DFT results

Cr replacing Ni in ilmenite NiTiO<sub>3</sub> (R-3) (1 in 8) was studied in DFT (PBEsol) (remark: not the ground state), where its net spin magnetic moment per cell equals 16 Bohr magnetons.
Within optB88-vdW, a neutral Zn vacancy (site 2 of 6) in Zn<sub>6</sub>S<sub>5</sub>Se (P3m1) (36-atom cell) (remark: doubtful: the moment doesn't fit the electron count, so bands are partly filled on this k-mesh) is found to have a net spin magnetic moment per cell of 0.549 Bohr magnetons and a max. atomic spin moment m<sub>s</sub> of 0.108 Bohr magnetons.
Bi replacing Si in stishovite (SiO<sub>2</sub>) (P4<sub>2</sub>/mnm) (1 in 8) was studied in B3LYP (remark: doubtful), where its net spin magnetic moment per cell equals 0.000 Bohr magnetons and its max. atomic spin moment m<sub>s</sub> equals 0.000 Bohr magnetons.
A neutral O interstitial in Cu2ScAlO4 (P2/m) (32-atom cell) was studied in PBEsol+U, where its net spin magnetic moment per cell equals 2 Bohr magnetons and its max. atomic spin moment m<sub>s</sub> equals 0.430 Bohr magnetons.
Within PBE+D3(BJ), F replacing O (5-fold site) in ordered Rb<sub>0.5</sub>Na<sub>0.5</sub>HO (Pm) (under +1% of biaxial strain in the (001) plane (on the ordered crystal's own axes), 25% F) (remark: doubtful) is found to have a net spin magnetic moment per cell of 0.000 Bohr magnetons and a max. atomic spin moment m<sub>s</sub> of 0.000 Bohr magnetons.
Within DFT-LDA, a neutral Sb vacancy in ordered AlAs<sub>0.5</sub>Sb<sub>0.5</sub> (R3m) (28-atom cell) (remark: doubtful) is found to have a net spin magnetic moment per cell of 0.001 Bohr magnetons and a max. atomic spin moment m<sub>s</sub> of 0.000 Bohr magnetons.
Within r²SCAN+rVV10, S substituting for Br in Li5Cl3Br2 (R-3m) (1 in 8) (remark: doubtful: the moment doesn't fit the electron count, so bands are partly filled on this k-mesh) is found to have a net spin magnetic moment per cell of 0.778 Bohr magnetons and a max. atomic spin moment m<sub>s</sub> of 0.364 Bohr magnetons.
Within DFT (PBE), N substituting for O (site 3 of 3) in BaSrTi2O6 (Amm2) (8.33% N) is found to have a net spin magnetic moment per cell of 1 Bohr magnetons and a max. atomic spin moment m<sub>s</sub> of 0.233 Bohr magnetons.
A neutral P interstitial in Al3InPAs3 (Pm) (32-atom cell) was studied in DFT (PBEsol) (remark: doubtful), where its net spin magnetic moment per cell equals 0.266 Bohr magnetons and its max. atomic spin moment m<sub>s</sub> equals 0.034 Bohr magnetons.
Within DFT (PBE), Zn replacing Na in B1 NaF (1 in 16) is found to have a net spin magnetic moment per cell of 1 Bohr magnetons and a max. atomic spin moment m<sub>s</sub> of 0.449 Bohr magnetons.
La replacing Ba in Ba<sub>2</sub>H<sub>3</sub>NO<sub>6</sub> (P-62m) (1 in 4) was studied in DFT-LDA, where its net spin magnetic moment per cell equals 1 Bohr magnetons and its max. atomic spin moment m<sub>s</sub> equals 0.153 Bohr magnetons.
Within DFT-LDA, Ga replacing C (2-fold site) in rhombohedral B<sub>4</sub>C (R-3m) (1 in 12) (remark: doubtful) is found to have a net spin magnetic moment per cell of 0.029 Bohr magnetons and a max. atomic spin moment m<sub>s</sub> of 0.006 Bohr magnetons.